| compound | symmetry | functional | remark | calculated minimum direct energy gap [eV] |
|---|---|---|---|---|
| cubic Li₃Bi | - | HSE06@PBE | - | 1.657 |
| Pb2HfTiO6 | Fm-3m | PBEsol0 | doubtful: the step to a band edge, which was taken from another method's bands, may not hold here | 4.746 |